Simulation summary

C₆H₁₆Al₂Cl₄N₂ (space group P1̄)
functional: PET-OMAD-S+D3(BJ) (machine-learned potential)
remark: without LO-TO splitting
ω_max(Γ): 3045 cm⁻¹

MnPt₂Co₃ (space group C2/m)
functional: PBEsol
lowest q = 0 optical phonon frequency ν_opt (minus sign if imaginary): 90.33 cm⁻¹

Ti₂Cu₃ (space group I4/mmm), ε_biax = -1% in the (001) plane
functional: HISS
remark: doubtful: the cells may be in different spin or electronic states, so their differences needn't come from the stated change
mean density of states in a window of roughly ±0.2 eV centred on E_F: 0.359 states/eV per atom
spin polarization P close to the Fermi level: -12.45 %
largest local magnetic moment (spin contribution): 0.706 Bohr magnetons

Co₄Ni₃Ga (space group I4/mmm), under biaxial strain of +1% in the (001) plane, other dimensions fixed
functional: PET-OMat-S (machine-learned potential)
energy relative to the unstrained structure: 2.709 meV/atom
average in-plane stress (tensile positive): 3.810 GPa

CoPdTi₂ (space group Pm)
functional: PBEsol
mean density of states in a window of roughly ±0.2 eV centred on E_F: 0.928 states/eV per atom
⟨v_F⟩: 2.312 10⁵ m/s

Sr₂TaPt₄Si₃ (space group P4̄m2)
functional: HSE06
calculated bandgap: 0.00 eV

Zr₄N₃ (space group Cmmm), ε_biax = +1.2% in the (001) plane
functional: r²SCAN
unit cell dimension a: 6.556 Å
b-axis lattice constant: 9.278 Å
unit cell dimension c: 3.238 Å
density ρ: 6.861 g/cc
average distance from each atom to its closest neighbor: 2.275 Å
shortest bond length from N to its first coordination sphere: 2.260 Å

Pt₂CuGa (space group P4/mmm)
functional: r²SCAN
remark: doubtful
⟨v_F⟩: 5.496 10⁵ m/s